According to r2SCAN+rVV10, Na2SnP2 (Cmc21) has a net moment of 0.00 μB/atom.

According to DFT (r2SCAN), Tl2Ti4O9 (C2/m) has a density-of-states mass of the electrons of 5.32 mₑ, an electron mass in the lightest direction of 0.98 mₑ, an electrons' distance to the next band at their edge of 0.12 eV, a density-of-states mass of the holes of 5.67 mₑ, a hole mass in the lightest direction of 1.56 mₑ and a hole mass in the heaviest direction of 35.86 mₑ.

According to r2SCAN+rVV10, Ca2ThHfAs4 (P2/m) has a density of 6.58 g/cm³, an energy above competing phases of 41 meV/atom, a cohesive energy of 5.15 eV/atom and a states at Fermi level of 0.02 per eV per atom.

According to DFT (r2SCAN), Nb5B8F2 (Immm) has a volume of 10.3 Å³/atom.